First-principles data

compound; symmetry; system; method; remark; result
Sc₆MnAs₂; -; (10-10)-oriented film, about 12 Å thick (on the ordered crystal's own axes), with La for the outermost Sc; PBEsol; -; "mean nearest-neighbor separation 2.695 Å; thickness t measured between outermost atomic centres 11.96 Å; substituent–host NN distance in the slab 2.901 Å"
Heusler YCu2In; Fm-3m; (110) surface, 9.2 Å film; r2SCAN; doubtful: the cells may differ in a second way, such as a distortion that only some of them made, so their differences needn't come from the stated change; "mean nearest-neighbor separation 2.716 Å; distance between the top and bottom atomic planes of the slab 8.106 Å; minimum distance between any two atoms 2.555 Å"